Simulation summary

We ran r²SCAN on HSE06 geometries on Au on Sn's site in rutile SnO2 [P42/mnm] (charge -1, spin 1, about D2h symmetry, nucleus: Sn with 6 O at 2.02 to 2.08 Å, 3.73 Å from the atom with the most spin, mean of 4 alike) (remark: the ground state is unsure; the isotropic part lacks core polarization) and found that its isotropic ¹¹⁹Sn hyperfine coupling a is -87.9 MHz and its axial ¹¹⁹Sn hyperfine coupling b (A∥ = a + 2b) is -3.35 MHz.